Computed values

Formula  Symmetry  System  Method  Remark  Result
amorphous In-Ga-Zn oxide (In:Ga:Zn = 2:1:3)  -  O atom (bonded to 2 In and 1 Zn; 1.62 Å from the defect) at interstitial H (charge -1; as a hydroxyl; nearest metals Zn at 2.2 Å, In at 2.4 Å, In at 2.6 Å, Zn at 2.7 Å and Zn at 2.8 Å)  HSE06 on r2SCAN geometries  such values missed their lab check; a learned potential made the glass; it may ionize in a larger cell; metals trap two of the electrons, and in HSE06 such forms are almost never as stable as charge +1  oxygen-17 quadrupolar coupling C_Q 3.95 MHz
(101) surface of α-cristobalite SiO2 with 4.9 Q³ silanols/nm²  -  band of the Si-O stretch of OH bonded to Si (mixed with the motion of the slab's own bonds; one mode per cell) at the reacting site before the step O-HfCl3* + H → O-HfCl2* + HCl (earlier: HfCl4 binds at O-H and loses Cl as HCl), 1.6 nm² cell  rev-vdW-DF2  such values missed their lab check in r2SCAN+rVV10  harmonic frequency ω 902 cm⁻¹
GaAs  F-43m, cubic  As substituting for Ga at the As core of a pure-edge Lomer dislocation, Burgers vector 1/2⟨110⟩, line along ⟨110⟩, glide plane (001), core structure: 5/7 ring, one defect per 16.0 Å of line  r²SCAN  this method missed its lab check in Si; the clean dislocation would itself be charged; the crystal between the cell's cores is strongly sheared  binding energy to the dislocation, positive if they attract, Fermi level 47% of the way up the gap, charge 0 at the core and +1 in the bulk 0.90 eV
Si2H6* → SiH3SiH2* + H* on Si-terminated NbSi2(10-12) with 13.7 Si/nm² preadsorbed  -  1.53 nm² cell  rev-vdW-DF2  this method missed its lab check on clean surfaces' barriers; the layer has a lower arrangement that the search missed  forward barrier E_a,fwd, referenced to the adsorbed reactant 0.60 eV; E_a of the reverse step, with the products adsorbed apart as the reference 1.51 eV; apparent activation barrier, referenced to the gas-phase reactant 0.16 eV
Mn_6 on ML 1T-PtSe2  -  lowest form found, unreacted with the surface  rev-vdW-DF2  the same calculation in r2SCAN+rVV10 missed its lab check; rests on an intact structure that is metastable against reacting with the surface; a cluster reacted with the surface in this method; its magnetic state differs between methods; the flat form isn't level  E_b/n relative to isolated gas-phase atoms (positive = bound) 2.22 eV
adsorbate-free Mo(110)  -  band of the symmetric Mo-C stretch of CH2 bonded to C and three Mo (mixed with the skeletal bend at CH2 bonded to C and three Mo; skeletal bend at Mo bonded to C and 10 Mo; one mode per cell) at the reacting site before the step Et* + H* → C2H6 (earlier: C2H6 dissociates at a bond to H), 1.1 nm² cell  PBEsol  such values missed their lab check in r2SCAN+rVV10  harmonic frequency ω 459 cm⁻¹
F-covered Si(111) at 2.6 F atoms/nm², starting from the clean (2×2) reconstruction with adatoms and rest atoms  -  reaction F(g) → F(surface), 1.53 nm² cell  rev-vdW-DF2//r2SCAN+rVV10  r2SCAN+rVV10 missed its lab check on metals; a rebuilt layer, which a real surface needn't reach  ΔE_r averaged over coverage from 0 to this value -5.81 eV
hafnon (HfSiO4)  -  lanthanum-for-hafnium substitution neighboring a vacancy on the oxygen sublattice (LaHf–VO), charge +2, spin 1/2, about C1 symmetry, nucleus: Si with 4 O at 1.60 to 1.65 Å, 1.65 Å from the atom with the most spin  DD-PBE0 on HSE06 geometries  the defect's images may have set the spin's place  net spin within the atom's Voronoi cell -0.009 electrons
non-crystalline In-Ga oxide of metal composition In:Ga = 1:5  -  O atom (neighbours Ga at 1.84 Å (which has 4 O), Ga at 1.89 Å (4 O), Ga at 1.95 Å (5 O); 2.39 Å from the defect) at an O vacancy holding one H (charge +1; as H on metal; the missing O was bonded to 4 Ga; nearest metals Ga at 1.9 Å, Ga at 2.2 Å, Ga at 2.3 Å, Ga at 2.5 Å and Ga at 3.3 Å)  LAK ΔSCF on r2SCAN geometries  not checked against measurements; a learned potential made the glass; without the cell's charged background, about 0.2 eV higher per unit of positive charge  O 1s core-level binding energy shift relative to the O average in the defect-free film 0.55 eV
adsorbate-free Cu(111)  -  F atom (bonded to Sn, and to 2 Cu of the surface) of intact adsorbed SnF4, coverage 1.14 per nm²  RPBE ΔSCF on r2SCAN+rVV10 geometries  its lab check passed, but had no case like this; partly dissociated, with a bond stretched by over 18%  E_B(F 1s) (E_F = 0, calibrated to one experimental line) 683.57 eV
non-crystalline Ga-Zn oxide of metal composition Ga:Zn = 1:2  -  Zn atom (bonded to 4 O; 3.56 Å from the defect) at an O vacancy holding two H (charge +2; as one H on metal and a hydroxyl; the missing O was bonded to 1 Ga and 3 Zn; nearest metals Zn at 1.7 Å, Zn at 2.0 Å, Zn at 2.9 Å, Ga at 3.0 Å and Zn at 3.1 Å)  r²SCAN  such values missed their lab check; a learned potential made the glass; includes a lasting rearrangement of the glass; the sign means little, as η is near 1  C_Q(⁶⁷Zn) 18.2 MHz; EFG tensor asymmetry 0.90
reaction Ru(EtCp)(dmpd)* → Ru(EtCp)* + dmpd* on Ru(10-15) precovered with 11.8 H per nm²  -  1.69 nm² cell, dmpd: 2,4-dimethylpentadienyl  rev-vdW-DF2  this method missed its lab check on clean surfaces' barriers; the clean surface was searched harder than the layer  ΔE_a,app (covered − clean), with gas-phase reference states 1.56 eV
near-interface Fe_Ga in an a-Al2O3/a-InGaZnO4 stack  -  0.4 Å into the amorphous InGaZnO4 from interface 2, at a site bonded to 5 O  HSE06  one site in one model; this method missed its lab check  isotropic part of the 57Fe hyperfine tensor at the atom with the largest spin, charge state 0 -19.8 MHz
amorphous In-Zn oxide (In:Zn = 2:1)  -  In atom (bonded to 6 O at 2.17 to 2.33 Å), defect-free, quenched sample 4  LAK on r2SCAN geometries  such values missed their lab check, which had only other elements; a learned potential made the glass  C_Q(¹¹⁵In) -148 MHz
clean AlN(10-10) slab  -  C atom (in C4H10Ga; bonded to 2 H, C and Ga; one of 2 alike) of reacted GaEt3 (split into C4H10Ga (on Al and N) and C2H5 (on Al)), coverage 1.08 per nm²  r2SCAN ΔSCF on r2SCAN+rVV10 geometries  not checked against measurements; other products may be lower  core-level C 1s binding-energy shift relative to C bonded to 2 H, C and Ga in gaseous GaEt3 -0.14 eV; ΔE_IS(C 1s) relative to C bonded to 2 H, C and Ga in GaEt3 gas 1.12 eV; final-state (screening) part of the C 1s shift (relative to C bonded to 2 H, C and Ga in gaseous GaEt3) -1.26 eV
m-ZrO2  -  germanium-for-zirconium substitution neighboring a titanium-for-zirconium substitution (GeZr–TiZr), charge +1, spin 1/2, about C1 symmetry  DD-PBE0 on HSE06 geometries  a lower, rearranged state exists  spin population summed over all Ge atoms -0.01 electrons; spin population summed over all O atoms 1.05 electrons; spin population summed over all Ti atoms -0.03 electrons; spin population summed over all Zr atoms -0.01 electrons
Si0.5Ge0.5(100), with OH on each dimer's Si and H on its Ge, on alternate sides of the row  -  band of the Ge-H stretch of GeH bonded to three Si (one mode per cell) at the reacting site before the step O-H* + HfCl4 → O-HfCl3* + HCl, 1.2 nm² cell  PBEsol  one random arrangement of the alloy  average bond length for the stretching mode 1.551 Å
unmodified TiN (100) surface  -  ordered monolayer of the sulfonic acid C4H10O3S (R-SO3H → RSO3* + ½ H2, R = butyl), 3.74 molecules per nm², 1 per cell  optB88-vdW on rev-vdW-DF2 geometries  this kind of calculation missed its lab check; such changes were mostly too negative; noisy by about 0.05 eV  coating-induced work function change 1.12 eV
the gas-phase dissociative ionization e⁻ + OsF5 → OsF4⁺ + F + 2 e⁻  -  -  CCSD(T)//ωB97X-D3(BJ)  not checked against measurements; a ground state's spin is unsure  thermochemical threshold at 0 K 14.37 eV
O-vacancy center near the interface of a nitrided SiO2 gate dielectric on polar-oriented 4H-SiC  -  2.1 Å into the amorphous SiO2 from interface 1, the Si face, (0001), of 4H-SiC against nitrided SiO2, total charge +1, reaction: Si-H-Si → Si-Si + H on a nearby anion  HISS  one path at one site in one model; not checked against measurements  energy barrier from the initial state to the transition state 2.89 eV; reverse reaction barrier 1.38 eV; total-energy change from initial to final state 1.51 eV
diffusion of the pair of substitutional B and a vacancy on Si sites in bulk NiSi2  -  -  PBEsol  the same calculation in r2SCAN missed its lab check  migration energy 1.42 eV
rutile SnO2  -  aluminum-for-tin substitution (AlSn), neutral, 1 unpaired electron, 1e20 defects/cm³  HSE06 (partly with r2SCAN force constants) + T-matrix and Boltzmann transport  the same calculation in r2SCAN missed its lab check; leaves out scattering by the defect's spin or reorientation  mean rate of pure mass-difference scattering of phonons by defects at 1.5 THz 0.42 ns⁻¹; mean rate of pure mass-difference scattering of phonons by defects at 2 THz 1.3 ns⁻¹; mean rate of pure mass-difference scattering of phonons by defects at 3 THz 7.4 ns⁻¹; mean rate of pure mass-difference scattering of phonons by defects at 4 THz 27 ns⁻¹; mean rate of pure mass-difference scattering of phonons by defects at 6 THz 59 ns⁻¹; mean rate of pure mass-difference scattering of phonons by defects at 8 THz 33 ns⁻¹
luzonite Ga0.75Al0.25As  P-43m, cubic  boron-for-aluminum substitution (BAl), an ordered alloy, with the pure elements as reservoirs  r2SCAN with HSE06 band edges  not checked against measurements  formation energy for E_F in the middle of the band gap 2.01 eV; most stable charge state with the Fermi level at midgap 0.00 e
Si dangling bond (two O neighbors and one Si neighbor) near the interface between SiO2 and Si0.75Ge0.25(110) pseudomorphically strained to Si  -  1.4 Å into the amorphous SiO2 from interface 1, total charge 0, reaction: Si-H + HCl → Si-Cl + H2  HISS  one path at one site in one model; not checked against measurements  initial-state energy relative to the isolated neutral passivated site and gas-phase HCl 0.44 eV; ΔE_TS relative to a lone neutral passivated DB and HCl gas 1.90 eV; reaction energy ΔE_r with non-interacting reactants and non-interacting products -0.28 eV
InGaZnO4 in a low-density amorphous state at 5.53 g/cm³  -  O atom (bonded to 1 In, 1 Ga and 2 Zn; 3.07 Å from the defect) at an O vacancy with one H 2.2 Å away (charge -1; as H on metal; the missing O was bonded to 2 In and 1 Ga; the metals nearest to the vacant site are In at 1.4 Å, In at 1.9 Å, Ga at 2.9 Å, Zn at 3.0 Å and Ga at 3.1 Å)  HSE06 on r2SCAN geometries  such values missed their lab check; a learned potential made the glass; it may ionize in a larger cell; metals trap two of the electrons, and in HSE06 such forms are almost never as stable as charge +1  oxygen-17 quadrupolar coupling C_Q -2.92 MHz
otherwise clean InAs(110) surface  -  reaction H* + H* → H2(g) (recombinative desorption) at two bonded surface atoms (In-H and As-H), 1.57 nm² cell  r2SCAN+rVV10  not checked against measurements  reaction energy to the separated products -0.07 eV; reaction energy, final state = products on the surface before desorption -0.15 eV; energy of desorption of the gaseous product 0.08 eV
amorphous In-Ga-Zn oxide (In:Ga:Zn = 1:3:6)  -  Zn atom (bonded to 4 O; 3.73 Å from the defect) at an O vacancy (charge +2; the missing O was bonded to 1 Ga and 3 Zn; nearest metals Zn at 2.0 Å, Zn at 2.5 Å, Zn at 2.8 Å, Zn at 2.8 Å and Ga at 3.0 Å)  r²SCAN  not checked against measurements; a learned potential made the glass; includes a lasting rearrangement of the glass; without the cell's charged background, about 0.2 eV higher per unit of positive charge; with the core hole its sign may differ  initial-state ΔBE(Zn 1s) vs. the Zn mean in the defect-free film 0.04 eV; Zn 1s BE shift (initial state only, same atom, defective minus pristine) 0.43 eV
GaN  P6_3mc, hexagonal  N PKA, wurtzite structure, bonded to 4 Ga, 192-atom cell at 0 K, kicked about 3° off [10-10], 59° from pointing at a bonded neighbour, on a line that passes 0.5 Å from the Ga atom 3.7 Å ahead  r2SCAN molecular dynamics  not checked against measurements; from the kinematics of one head-on collision with a free atom  threshold Xe ion energy for any lasting displacement damage 56.5 eV; threshold electron energy for any lasting knock-on damage 113 keV
an extra H atom in amorphous Cu60Zr40  -  in one cell, at the most stable site, with nearby atoms Zr 2.07, Zr 2.12, Zr 2.12, Zr 2.14 Å away, without zero-point energy  RPBE on rescaled r2SCAN geometries  the same calculation in r2SCAN missed its lab check on diffusion barriers; a learned potential made the glass  solution energy per atom at the most stable site relative to H2 gas -0.67 eV
galena (PbS)  -  strontium-for-lead substitution (SrPb), in the growth that favours it most, with chemical potentials relative to the elements of -3.68 eV for Sr and 0 eV for Pb  r2SCAN+rVV10 with HSE06 band edges  not checked against measurements  charge-state 0 formation energy (E_F at the VB maximum) 0.11 eV; formation energy for E_F in the middle of the band gap 0.11 eV
a shorted capacitor of tetragonal (P4mm) KNbO3 (001) between Ir(001) electrodes  -  16 cation planes thick, ending in NbO2 below and KO above, fcc Ir strained to fit the film, abrupt single-domain model, polarized toward the top interface  HSE06 band edges on the r2SCAN+rVV10 line-up  this method missed its lab check; sensitive to the k-mesh; a band edge is near the Fermi level in r2SCAN+rVV10, so carriers may spill into the film  Schottky barrier for electrons Φ_Bn (P away from the contact) 0.47 eV; φ_Bn at the interface where P points from the film into the electrode 0.24 eV; hole injection barrier at the electrode from which the polarization points away 2.44 eV; depth of the valence-band maximum below the electrode Fermi level (P toward the interface) 2.67 eV
aqueous cleavage of the Si-O bond of Si(CH3)(OH)2-OSiH3 (a cluster model of a low-k organosilicate) by water (helped by acetic acid)  -  3 further explicit waters, etchant at 1 mol/L, an alternative to the lowest path found, associative path  PBE0-D3(BJ)/SMD//B3LYP-D4  this method missed its lab check  effective activation Gibbs energy at 25 °C (maximum rise above the lowest preceding minimum, reactants included) 91.1 kJ/mol